Simulation summary

According to DFT-PBEsol, BaSr₂Ca₃Si₂Cl₄ (#5) (remark: doubtful: it relaxed to a cell whose proportions differ from the given one's by over 8%) has a bulk modulus B_0 of 26 GPa.
At the MACE-MPA-0 (machine-learned potential) level, NaBaScWO₆ (#216) shows a bulk modulus B_0 of 140 GPa.